First-principles data

We ran HISS on an O vacancy with added NH near the interface of amorphous Al2O3 on amorphous InGaZnO4 (0.7 Å into the amorphous InGaZnO4 from interface 2) (remark: one site in one model; the passivant doesn't stay bonded at the defect; includes a wider rearrangement of the stack; an unsure charge correction; the same calculation in HSE06 missed its lab check) and found that its thermodynamic charge-state transition energy (+4/+2) measured from the valence band top of amorphous InGaZnO4 is 1.03 eV.
When carbon on oxygen's site with extra fluorine near the interface of amorphous SiO2 on amorphous InGaZnO4, model 2 (2.0 Å into the amorphous InGaZnO4 from interface 1) is calculated with TASK (remark: one site in one model; a metastable level in HSE06; includes a wider rearrangement of the stack; the same calculation in HSE06 missed its lab check), the thermodynamic charge-state transition energy (+2/+1) measured from the valence band top of amorphous InGaZnO4 is 1.23 eV.